r2SCAN+SOC run on tetragonal CuPt2 (I4/mmm), (001) surface plane, 5.6 Å thin film finished: density of states within about 0.2 eV of the Fermi energy = 1.627 states/eV per atom
HSE06 run on monoclinic FeNi4Pd (C2/m), (110) surface plane, 9.6 Å thin film (remark: doubtful: the cells may be in different spin or electronic states, so their differences needn't come from the stated change) finished: density of states within about 0.2 eV of the Fermi energy = 0.222 states/eV per atom, spin polarization near the Fermi level = -23.44 %, maximum local spin moment = 3.493 μB
r²SCAN run on tetragonal Ge2NSc2Y2 (I4/mmm), (100) surface plane, 8.5 Å thin film finished: density of states within about 0.2 eV of the Fermi energy = 0.504 states/eV per atom
optPBE-vdW run on PbNbF6 (Fm-3m) (remark: doubtful: a missing or small moment may come from starting with too little spin, or none) finished: density of states within about 0.2 eV of the Fermi energy = 1.862 states/eV per atom
r²SCAN run on trigonal Hf2N3Y (P-3m1), (11-20) surface plane, 6.5 Å thin film finished: density of states within about 0.2 eV of the Fermi energy = 0.384 states/eV per atom
OFR2 run on orthorhombic Ca6SnZn5 (Immm), (100) surface plane, 7.7 Å thin film finished: density of states within about 0.2 eV of the Fermi energy = 0.744 states/eV per atom
HISS run on Al3Fe4, film with its surfaces parallel to the (001) planes, ≈10-Å-thick layer, film plane {100} in the underlying cubic frame, outermost Al exchanged for In finished: density of states within about 0.2 eV of the Fermi energy = 0.350 states/eV per atom, spin polarization near the Fermi level = -9.80 %, maximum local spin moment = 3.025 μB
r2SCAN+D3(BJ) run on monoclinic Nb2PdS3Se3 (Cm), two-dimensional (2D) nanosheet, 2-layer stack finished: density of states within about 0.2 eV of the Fermi energy = 0.158 states/eV per atom
r2SCAN+rVV10 run on tetragonal GaNi2Sc3 (P4/mmm) finished: density of states within about 0.2 eV of the Fermi energy = 0.605 states/eV per atom
rev-vdW-DF2 run on tetragonal Au4Mg3Zn (P4/mmm), (110) surface plane, 6.9 Å thin film finished: density of states within about 0.2 eV of the Fermi energy = 0.271 states/eV per atom
HSE06 run on tetragonal Co4Fe (I4/m), (110) surface plane, 13.2 Å thin film finished: density of states within about 0.2 eV of the Fermi energy = 0.278 states/eV per atom, spin polarization near the Fermi level = -10.20 %, maximum local spin moment = 3.203 μB
BEEF-vdW run on tetragonal Fe2InTi (P4/mmm) finished: density of states within about 0.2 eV of the Fermi energy = 1.027 states/eV per atom, average v_F = 1.739 10⁵ m/s, spin polarization near the Fermi level = -72.46 %, maximum local spin moment = 0.515 μB
r²SCAN run on tetragonal Al4Co3Cu (P4/mmm), (110) surface plane, 8.0 Å thin film finished: density of states within about 0.2 eV of the Fermi energy = 0.560 states/eV per atom
HSE06 run on MgZr2Ir3 (P4/mmm), (101) surface, 12.4 Å film finished: density of states within about 0.2 eV of the Fermi energy = 0.360 states/eV per atom
WC run on Ti2Ge (I4/mcm) finished: density of states within about 0.2 eV of the Fermi energy = 0.540 states/eV per atom
r²SCAN run on monoclinic Au3Ca2Pd2 (C2/m), (100) surface plane, 13.4 Å thin film finished: density of states within about 0.2 eV of the Fermi energy = 0.339 states/eV per atom